First-principles data

When Bi2IBr (C2/m) is calculated with PBE+D3(BJ) (remark: doubtful: the cell and its end members may not have kept one structure), the ΔE_mix vs. C2/m BiI and C2/m BiBr is 2.747 meV per atom.